Simulation summary

Task: estimate the r2SCAN result for Zr3GeSi (C2/m).
Answer: DOS within ~0.4 eV of E$_F$ 0.682 states/eV per atom

Task: estimate the SCAN result for V$_\text{Cd}^{0}$ (site 1 of 2) in ordered Mg$_{0.25}$Cd$_{0.75}$O (Cmmm, #65) (relative to the pure elements, supercell of 32 atoms) (remark: doubtful: it includes the strain energy of another functional's geometry).
Answer: defect formation enthalpy ΔH$_f$ 3.45 eV

Q: What does MACE-MPA-0 (machine-learned potential) give for TiNbGe (P-62m)?
A: The mean atomic volume is 16.3 Å³ per atom.

Q: What does r2SCAN+rVV10 give for strontium orthostannate (P4$_2$/ncm, #138)?
A: The formation enthalpy is -2.72 eV/atom.

Q: What does HSE06+D3 give for a 2D sheet of In$_2$GaTeSe$_2$ (Cm, #8) (layer number N = 1)?
A: The calculated band gap is 2.19 eV.

Task: estimate the HISS result for a (101) film of Ti2Pd (about 12 Å thick, with Mg for the outermost Ti).
Answer: electron work function 3.28 eV

Task: estimate the HSE06+D3(BJ) result for As$_\text{Te}$ (next to 2 Ti and 1 Zr) in ZrTiSe$_3$Te (Pm, #6) (on 1 of 4 sublattice sites).
Answer: substitution energy 1.07 eV

Task: estimate the HISS result for triiron aluminide (100) (I4/mmm, #139) (8.0 Å thin film).
Answer: highest spin moment of any atom 3.095 μ_B

Task: estimate the PET-OMAD-S (machine-learned potential) result for V$_\text{Tl}^{0}$ in Tl$_2$CdGeSe$_4$ (I$\bar{4}$2m, #121) (relative to the pure elements, supercell of 32 atoms).
Answer: defect formation enthalpy ΔH$_f$ 0.91 eV

Q: What does HSE12s+SOC give for SrGeN$_2$ (001) (P2$_1$/c, #14) (10.5 Å thin film)?
A: The ionization potential is 3.85 eV.

Task: estimate the r2SCAN result for CuNiV$_2$O$_7$ (Cc, #9).
Answer: average distance from Cu to its 4 nearest neighbors 1.938 Å and average distance from Ni to its 4 nearest neighbors 1.975 Å

Task: estimate the PBEsol+DMFT result for Zr$_3$TiVN$_5$ (Imm2, #44) (remark: not the ground state).
Answer: calculated band gap 0.00 eV